First-principles data

Al3N2As (P3m1), neutral Li interstitial, 36-atom cell, from the pure elements; HSE06 (remark: doubtful: it includes the strain energy of another functional's geometry); ΔEf: 0.32 eV
SrPbZr3O8 (Cm); r2SCAN; average volume per atom: 15.6 Å^3/atom
Mo6Nb (R-3), (10-10)-oriented surface, 6.8 Å thick film; r2SCAN; mean nearest-neighbor separation: 2.620 Å; film thickness t from the outermost nuclear positions: 5.818 Å; minimum atomic pair distance r_min: 2.533 Å
Ag6P2Te7S (Pm); HSE06; average volume per atom: 29.5 Å^3/atom